Formula  Symmetry  System  Functional  Remark  Result
cubic yttrium sesquioxide  -  Mn on the Y site, in its lowest form at each charge  DD-r2SCAN  the supercell may bias an open shell's anisotropy; not checked against measurements  lowest principal value of the defect elastic dipole, q = +1, Fermi energy at the valence-band maximum (expansion positive) -19.2 eV; intermediate principal value of the force dipole tensor (elastic dipole, positive for dilation of the crystal) in the +1 charge state, EF at the valence band top -19.2 eV; highest principal component of the elastic dipole tensor, P_max (charge state +1, Fermi level at the valence band maximum, positive for expansion of the host) -15.3 eV
elemental silicon  -  substitutional Ta impurity (Ta_Si), defect charge -1, spin moment 2 μB, concentration 1·10²⁰ cm⁻³, neglecting scattering by free electrons and holes  PBEsol (partly with r2SCAN force constants) + T-matrix and Boltzmann transport  the same calculation in r2SCAN missed its lab check on dopants that give free carriers; leaves out scattering by the defect's spin or reorientation; from a small supercell, whose images affect the defect strongly  drop in κ_lat at T = 300 K 66 %; increase in inverse thermal conductivity at 300 K 15 m K/kW
methylated a-SiO2 slab modeling SiOCH, bearing 2.8 Si-CH3 groups and 1.4 OH groups per nm²  -  reaction [C2H3O2]* + RuCpEt(CO)2 → [C2H3O2]Ru(C5H5)Et(CO)* + CO (RuCpEt(CO)2 = dicarbonyl(cyclopentadienyl)(ethyl)ruthenium) at a full inhibitor layer of acetic acid (bound by AcOH + OH* → C2H3O2* + H2O; 0.7 per nm²), 1.45 nm² periodic slab, gas held at 10 Pa  transition-state theory on r2SCAN+rVV10  not checked against measurements; an unconfirmed saddle; one patch of a glass that a learned potential made; the slab may have a lower form; with estimated vibrations  log10(r_net / s⁻¹) per site at 150 °C, competing reactions neglected -25.3; log10(r_net / s⁻¹) per site at 250 °C, competing reactions neglected -20.8; log10(r_net / s⁻¹) per site at 350 °C, competing reactions neglected -17.7
clean Cu(111)  -  reaction Ru(EtCp)2 → Ru(EtCp)* + EtCp* (Ru(EtCp)2 = bis(ethylcyclopentadienyl)ruthenium) at a full inhibitor layer of iodoethane (bound by EtI → C2H5* + I*; 2.7 per nm²), less one molecule per cell,, 1.48 nm² periodic slab, gas held at 10 Pa  transition-state theory on rev-vdW-DF2//r2SCAN+rVV10  not checked against measurements; an unconfirmed saddle; the inhibitors move aside, over an unknown barrier; with estimated vibrations  log k (base 10, k in s⁻¹) for the surface reaction from the adsorbed state at 250 °C -8.4
amorphous mixed oxide of indium, gallium and zinc in the atomic proportions 1:1:2  -  O atom (bonded to 1 In and 2 Zn; 1.70 Å from the defect) at interstitial H (charge +1; as a hydroxyl; nearest metals Zn at 2.2 Å, Zn at 2.5 Å, In at 2.6 Å, In at 2.8 Å and In at 2.8 Å)  LAK on r2SCAN geometries  such values missed their lab check; a learned potential made the glass  ¹⁷O NMR quadrupolar coupling parameter C_Q 3.07 MHz
dissociative (e,2e) ionization of gas-phase LaO(OH) to OH⁺ and neutral LaO  -  -  ωB97M-V//ωB97X-D3(BJ)  not checked against measurements  thermodynamic threshold energy at 0 K 17.77 eV
InGaZnO4 in the amorphous phase  -  Zn atom (bonded to 3 O; to 4 O without the defect; 3.80 Å from the defect) at an O vacancy holding two H (charge 0; as two H on metals; the missing O was bonded to 1 In, 1 Ga and 1 Zn; nearest metals Ga at 1.9 Å, Zn at 2.3 Å, In at 2.5 Å, Ga at 2.8 Å and Ga at 3.1 Å)  LAK on r2SCAN geometries  such values missed their lab check; a learned potential made the glass; includes a lasting rearrangement of the glass  ⁶⁷Zn quadrupole coupling C_Q (eQV_zz/h) 56.4 MHz
carborundum  P63mc, No. 186  Na interstitial at the (6,2) double Shockley stacking fault on the (0001) plane, polytype 4H, Zhdanov numbers along the outward normal of the Si face, net charge +1  r2SCAN (VASP)  -  net Bader charge on Na at the most stable site in or next to the fault 0.7 e; minimum Na–C separation for the most stable site at or adjacent to the fault 1.986 Å; Q_Bader(Na), far from the fault 0.7 e; distance from Na to its nearest C neighbor in the bulk-like region far from the fault 2.087 Å
wurtzite GaN (0001) slab model (space group P63mc, 10 cation layers, no substrate)  -  adsorption of OH⁻ at the positive polar face and H⁺ at the opposite face, each at an areal density of 3 per 35 Å², 2×2 cell  r2SCAN+rVV10  not checked against measurements  (d_1,2 − d_bulk)/d_bulk for cation planes numbered from the +P face -0.2 %; (d_2,3 − d_bulk)/d_bulk for cation planes numbered from the +P face 0.0 %; (d_3,4 − d_bulk)/d_bulk for cation planes numbered from the +P face -0.1 %; (d_4,5 − d_bulk)/d_bulk for cation planes numbered from the +P face -0.1 %; (d_5,6 − d_bulk)/d_bulk for cation planes numbered from the +P face 0.0 %; (d_6,7 − d_bulk)/d_bulk for cation planes numbered from the +P face 0.0 %
elemental tantalum  Im-3m, No. 229  C substituting for Ta in an off-center position  PBEsol + defect scattering theory  -  dilute-limit defect resistivity per at.% 8.18 μΩ cm per at.%
an O vacancy in amorphous Ga-Zn oxide (Ga:Zn = 2:1)  -  168-atom sample no. 5, Fermi level at the conduction band minimum, against ½O2  HSE06 hybrid DFT  a learned potential made the glass; not checked against measurements; a lower path may be missing  formation plus migration energy for long-range diffusion, from the lowest-energy site, charge state +2 4.85 eV
amorphous HfO2 with 6.7 OH/nm²  -  tetrakis(tert-butoxo)hafnium adsorbed on a full inhibitor layer of acetic acid (bound by AcOH + OH* → C2H3O2* + H2O; 6.7 per nm²), less one molecule per cell,, 1.19 nm² periodic slab, gas held at 10 Pa  transition-state theory on ωB97M-V//r2SCAN+rVV10  not checked against measurements; crowded by its periodic images; one patch of a glass that a learned potential made; with estimated vibrations  log₁₀ of the equilibrium fractional surface coverage of the undissociated molecule at 250 °C, reactions excluded -5.8
wurtzite GaN with Mg on 25% of the cation sites and W on 8.33% of the cation sites  -  stress-free, one quasi-random Ga32Mg12W4N48 cell, single domain  DFT-LDA  not checked against measurements; the gap is narrow, which makes responses unsure  C11 275 GPa; C12 118 GPa; C13 97 GPa; C33 274 GPa; C44 72 GPa
S substituting for Ni at the coincidence interface of NiAl(110) with O-terminated α-quartz SiO2(0001)  -  one solute atom per 1.74 nm², matched at 15:8 surface cells, rotated by 30°, SiO2 strained by 2.9% and 0.8%  GGA-PBEsol  not checked against measurements; an idealized interface, with no sites tried inside the SiO2; the partner has distorted; the solute relaxes over 1 Å off that site  segregation energy at the most stable site, relative to a substitutional site in bulk NiAl (negative = favorable segregation) -3.54 eV
Sc/Nb co-doped tetragonal ZrO2 (P42/nmc) with 3.12% Sc and 3.12% Nb on the cation sites  -  zero stress, one Zr30ScNbO64 special quasirandom structure (SQS)  GGA-PBEsol  not checked against measurements  shortest axis of the pseudocubic unit cell 5.065 Å; intermediate pseudocubic lattice parameter 5.066 Å; longest pseudocubic axis 5.176 Å
initially bare bixbyite In2O3(111), after adsorbing 10.1 HCl per nm²  -  removal of one surface atom as H2O(g), 1.78 nm² cell  r2SCAN+rVV10  not checked against measurements; a rebuilt layer, which a real surface needn't reach; an upper bound  E_rem, lowest value among the sites found, any ligands sourced from the surface 0.42 eV